DFT results

Formula, Case, Functional, Remark, Result
gaseous TeMe(NEt2), name: (diethylamido)(methyl)tellurium, r2SCAN-D4//ωB97X-D3(BJ), not checked against measurements; the ion is at best metastable, IE_ad 6.73 eV
gaseous Cr(C2Me2)(CO)4, name: (2-butyne)tetracarbonylchromium, ωB97M-V//ωB97X-D3(BJ), not checked against measurements; far from the other functionals, IE_ad 7.07 eV
gaseous SbH(NiPr2), name: (diisopropylamido)hydridoantimony, ωB97M-V//ωB97X-D3(BJ), not checked against measurements, IE_ad 6.52 eV
gaseous MoCl5(OSiMe3), name: pentachloro(trimethylsiloxo)molybdenum, B2GP-PLYP-D3(BJ)//ωB97X-D3(BJ), not checked against measurements; the ion is at best metastable, IE_ad 9.24 eV
gaseous YCl(NEt2), name: chloro(diethylamido)yttrium, ωB97M-V//ωB97X-D3(BJ), not checked against measurements, adiabatic ionisation potential (AIP) for forming the rearranged cation 5.44 eV
gaseous Sc(NEtMe)2, name: bis(ethylmethylamido)scandium, ωB97M-V//ωB97X-D3(BJ), not checked against measurements, adiabatic ionisation potential (AIP) for forming the rearranged cation 4.80 eV